DFT results

[PET-OMAD, anharmonic (SCPH) (on a structure that the potential relaxed and DFT didn't)] ZrAu2Zn (space group Fm-3m), temperature: 300: lowest static phonon frequency in the supercell at room temperature (SCPH, machine-learned potential) = 12 1/cm, static frequency of the softest cell-doubling mode at room temperature (SCPH, machine-learned potential) = 12 1/cm, σ^A(300 K) from SCPH using an ML potential = 0.33, SCPH phonon free energy at room temperature using a machine learning interatomic potential = -63.8 meV per atom, temperature above which the structure is dynamically stable by SCPH with a machine-learning interatomic potential = 160 K
[PET-MAD, anharmonic (SCPH) (on a structure that the potential relaxed and DFT didn't)] rock-salt SrO (space group Fm-3m), temperature: 300: lowest static phonon frequency in the supercell at room temperature (SCPH, machine-learned potential) = 66 1/cm, static frequency of the softest cell-doubling mode at room temperature (SCPH, machine-learned potential) = 102 1/cm, static ω(Γ) of the lowest optical mode, if IR-active, at room temperature (SCPH, MLIP) = 209 1/cm, σ^A(300 K) from SCPH using an ML potential = 0.22, SCPH phonon free energy at room temperature using a machine learning interatomic potential = 0.6 meV per atom, temperature above which the structure is dynamically stable by SCPH with a machine-learning interatomic potential = 0.0 K
[PET-OMAD, anharmonic (SCPH) (on a structure that the potential relaxed and DFT didn't)] Cd4TlP3 (space group P4/mmm), temperature: 300: lowest static phonon frequency in the supercell at room temperature (SCPH, machine-learned potential) = -12 1/cm, static frequency of the softest cell-doubling mode at room temperature (SCPH, machine-learned potential) = -12 1/cm, static ω(Γ) of the lowest optical mode, if IR-active, at room temperature (SCPH, MLIP) = 14 1/cm, σ^A(300 K) from SCPH using an ML potential = 0.39, temperature above which the structure is dynamically stable by SCPH with a machine-learning interatomic potential = 840 K
[PET-MAD, anharmonic (SCPH), on a structure that the potential relaxed and DFT didn't] Na2Sb(AsF6)F6 (space group P312), temperature: 300: lowest static phonon frequency in the supercell at room temperature (SCPH, machine-learned potential) = 30 1/cm, static frequency of the softest cell-doubling mode at room temperature (SCPH, machine-learned potential) = 30 1/cm, static ω(Γ) of the lowest optical mode, if IR-active, at room temperature (SCPH, MLIP) = 45 1/cm, σ^A (300 K, SCPH, MLIP, incl. zero-point motion) = 0.26, SCPH phonon free energy at room temperature using a machine learning interatomic potential = 18.4 meV per atom, temperature above which the structure is dynamically stable by SCPH with a machine-learning interatomic potential = 0.0 K
[PET-OMAD, anharmonic (SCPH), on a structure that the potential relaxed and DFT didn't] ordered Ga0.5Al1.5O3 (space group R3), temperature: 300: lowest static phonon frequency in the supercell at room temperature (SCPH, machine-learned potential) = 120 1/cm, static frequency of the softest cell-doubling mode at room temperature (SCPH, machine-learned potential) = 155 1/cm, static ω(Γ) of the lowest optical mode, if IR-active, at room temperature (SCPH, MLIP) = 209 1/cm, σ^A(300 K) from SCPH using an ML potential = 0.20, SCPH phonon free energy at room temperature using a machine learning interatomic potential = 70.1 meV per atom, temperature above which the structure is dynamically stable by SCPH with a machine-learning interatomic potential = 0.0 K
[PET-OMAD, anharmonic (SCPH) (on a structure that the potential relaxed and DFT didn't)] NaPbSb (space group P63mc), temperature: 300: lowest static phonon frequency in the supercell at room temperature (SCPH, machine-learned potential) = -12 1/cm, static frequency of the softest cell-doubling mode at room temperature (SCPH, machine-learned potential) = 9 1/cm, σ^A(300 K) from SCPH using an ML potential = 0.42
[PET-OMAD, anharmonic (SCPH), on a structure that the potential relaxed and DFT didn't] Li2TlPb (space group Fm-3m), temperature: 300: lowest static phonon frequency in the supercell at room temperature (SCPH, machine-learned potential) = 21 1/cm, static frequency of the softest cell-doubling mode at room temperature (SCPH, machine-learned potential) = 23 1/cm, σ^A(300 K) from SCPH using an ML potential = 0.38, SCPH phonon free energy at room temperature using a machine learning interatomic potential = -51.6 meV per atom, temperature above which the structure is dynamically stable by SCPH with a machine-learning interatomic potential = 0.0 K
[PET-OMAD, anharmonic (SCPH) (on a structure that the potential relaxed and DFT didn't)] lead(II) bromide (space group Fm-3m), temperature: 300: lowest static phonon frequency in the supercell at room temperature (SCPH, machine-learned potential) = 13 1/cm, static frequency of the softest cell-doubling mode at room temperature (SCPH, machine-learned potential) = 13 1/cm, static ω(Γ) of the lowest optical mode, if IR-active, at room temperature (SCPH, MLIP) = 49 1/cm, σ^A(300 K) from SCPH using an ML potential = 0.51, SCPH phonon free energy at room temperature using a machine learning interatomic potential = -89.6 meV per atom, temperature above which the structure is dynamically stable by SCPH with a machine-learning interatomic potential = 0.0 K
[PET-OMAD, anharmonic (SCPH) (on a structure that the potential relaxed and DFT didn't)] NaAg2BiCl6 (space group C2/m), temperature: 300: lowest static phonon frequency in the supercell at room temperature (SCPH, machine-learned potential) = 16 1/cm, static frequency of the softest cell-doubling mode at room temperature (SCPH, machine-learned potential) = 19 1/cm, σ^A(300 K) from SCPH using an ML potential = 0.46, SCPH phonon free energy at room temperature using a machine learning interatomic potential = -57.6 meV per atom, temperature above which the structure is dynamically stable by SCPH with a machine-learning interatomic potential = 0.0 K
[PET-MAD, anharmonic (SCPH), on a structure that the potential relaxed and DFT didn't] Ba2BiScO5 (space group I4mm), temperature: 300: lowest static phonon frequency in the supercell at room temperature (SCPH, machine-learned potential) = 35 1/cm, static frequency of the softest cell-doubling mode at room temperature (SCPH, machine-learned potential) = 45 1/cm, static ω(Γ) of the lowest optical mode, if IR-active, at room temperature (SCPH, MLIP) = 55 1/cm, σ^A(300 K) from SCPH using an ML potential = 0.26, SCPH phonon free energy at room temperature using a machine learning interatomic potential = 2.6 meV per atom, temperature above which the structure is dynamically stable by SCPH with a machine-learning interatomic potential = 0.0 K
[PET-OMAD, anharmonic (SCPH) (on a structure that the potential relaxed and DFT didn't)] lead bromochloride (space group Pmn21), temperature: 300: lowest static phonon frequency in the supercell at room temperature (SCPH, machine-learned potential) = 18 1/cm, static frequency of the softest cell-doubling mode at room temperature (SCPH, machine-learned potential) = 24 1/cm, static ω(Γ) of the lowest optical mode, if IR-active, at room temperature (SCPH, MLIP) = 32 1/cm, σ^A(300 K) from SCPH using an ML potential = 0.39, SCPH phonon free energy at room temperature using a machine learning interatomic potential = -75.1 meV per atom, temperature above which the structure is dynamically stable by SCPH with a machine-learning interatomic potential = 0.0 K
[PET-MAD, anharmonic (SCPH), on a structure that the potential relaxed and DFT didn't] ThMgSbN (space group P4/nmm), temperature: 300: lowest static phonon frequency in the supercell at room temperature (SCPH, machine-learned potential) = 24 1/cm, static frequency of the softest cell-doubling mode at room temperature (SCPH, machine-learned potential) = 24 1/cm, static ω(Γ) of the lowest optical mode, if IR-active, at room temperature (SCPH, MLIP) = 45 1/cm, σ^A(300 K) from SCPH using an ML potential = 0.24, SCPH phonon free energy at room temperature using a machine learning interatomic potential = -13.9 meV per atom, temperature above which the structure is dynamically stable by SCPH with a machine-learning interatomic potential = 0.0 K
[PET-OMat, anharmonic (SCPH), on a structure that the potential relaxed and DFT didn't] SrBePF (space group P4/nmm), temperature: 300: lowest static phonon frequency in the supercell at room temperature (SCPH, machine-learned potential) = 51 1/cm, static frequency of the softest cell-doubling mode at room temperature (SCPH, machine-learned potential) = 51 1/cm, σ^A(300 K) from SCPH using an ML potential = 0.27, SCPH phonon free energy at room temperature using a machine learning interatomic potential = 12.7 meV per atom, temperature above which the structure is dynamically stable by SCPH with a machine-learning interatomic potential = 0.0 K
[PET-OMat, anharmonic (SCPH), on a structure that the potential relaxed and DFT didn't] Ba2Sr (space group Cmcm), temperature: 300: lowest static phonon frequency in the supercell at room temperature (SCPH, machine-learned potential) = 10 1/cm, static frequency of the softest cell-doubling mode at room temperature (SCPH, machine-learned potential) = 10 1/cm, σ^A (300 K, SCPH, MLIP, incl. zero-point motion) = 0.24, SCPH phonon free energy at room temperature using a machine learning interatomic potential = -108.4 meV per atom, temperature above which the structure is dynamically stable by SCPH with a machine-learning interatomic potential = 0.0 K
[PET-MAD, anharmonic (SCPH), on a structure that the potential relaxed and DFT didn't] LaAcO2Te (space group Cmcm), temperature: 300: lowest static phonon frequency in the supercell at room temperature (SCPH, machine-learned potential) = 21 1/cm, static frequency of the softest cell-doubling mode at room temperature (SCPH, machine-learned potential) = 32 1/cm, static ω(Γ) of the lowest optical mode, if IR-active, at room temperature (SCPH, MLIP) = 74 1/cm, σ^A(300 K) from SCPH using an ML potential = 0.21, SCPH phonon free energy at room temperature using a machine learning interatomic potential = -17.0 meV per atom, temperature above which the structure is dynamically stable by SCPH with a machine-learning interatomic potential = 0.0 K
[PET-OMAD, anharmonic (SCPH) (on a structure that the potential relaxed and DFT didn't)] CaCuBr3 (space group R-3c), temperature: 300: lowest static phonon frequency in the supercell at room temperature (SCPH, machine-learned potential) = 18 1/cm, static frequency of the softest cell-doubling mode at room temperature (SCPH, machine-learned potential) = 23 1/cm, static ω(Γ) of the lowest optical mode, if IR-active, at room temperature (SCPH, MLIP) = 24 1/cm, σ^A(300 K) from SCPH using an ML potential = 0.41, SCPH phonon free energy at room temperature using a machine learning interatomic potential = -67.3 meV per atom, temperature above which the structure is dynamically stable by SCPH with a machine-learning interatomic potential = 0.0 K